Simulation summary

[DFT (r2SCAN)] CuLa2N2 [I4/mmm]: volume = 17.4 Å³/atom